Computed values

AsSb in C2/m, monoclinic | r2SCAN+D3(BJ) | shortest distance from Sb to another atom: 2.710 Å